First-principles data

| crystal | symmetry | case | functional | result |
|---|---|---|---|---|
| tetragonal CsYZr$_2$O$_6$ | P4/mmm, #123 | - | GGA-PBE | enthalpy of formation -3.03 eV per atom |
| monoclinic Pb$_2$SSe | P2/m, #10 | biaxial ε$_∥$ = -1%, (010) plane | GGA-PBEsol | frequency of the lowest Γ-point optical mode (negative values denote imaginary frequencies) 31.89 cm⁻¹ |